Simulation summary

When the (131) surface of Sr5CaO6 [C2/m] (ending in Sr5CaO6 over Sr5CaO6, from the bulk band edges) is calculated with hybrid DFT (HSE06), the EA is -0.2 eV.
We ran hybrid DFT (HSE06) on a (001)-oriented Ca4 N4 Si1 surface [P21/c] (Ca termination above N, from the bulk band edges) and found that its EA is -0.2 eV.
We ran hybrid DFT (HSE06) on the (100) surface of Sr4Mn3O10 [Cmce] (ending in half a plane of O over 2 O and Sr4Mn3O4, from the bulk band edges) and found that its EA is 3.4 eV.
We ran r2SCAN+U on a (100)-oriented Ge1 Ni4 O8 Ti1 surface [F-43m] (a half layer of Ni2O4 termination above Ge, from the bulk band edges) and found that its EA is 4.3 eV.